When PdCoNb (Imm2) is calculated with PBEsol+SOC (remark: doubtful: the cell and its end members may not have kept one structure), the energy of mixing from NbPd2 and NbCo2 in the Immm structure is 53.33 meV/atom.